CuLi4NBr2 in Immm, No. 71
functional: DFT (r2SCAN)
mean atomic volume: 17.2 Å3/atom

Sn5GeSiC3 in Cm, No. 8
functional: hybrid DFT (HSE06)
calculated energy gap: 0.00 eV

FeMn2Ti3 in P4/mmm, No. 123, -3% (001) biaxial strain
functional: DFT (PBEsol)
perpendicular strain ε⊥ along the (001) normal: 2.003 %

ordered Mg0.5Cd0.5S in R3m, No. 160, +0.75% (0001) biaxial strain
functional: DFT (r2SCAN)
calculated energy gap: 2.41 eV